Crystal  Symmetry  Method  Remark  Magnetic moment [μB/atom]
SmVO4  I41/amd  r²SCAN  4f moments left out  0.00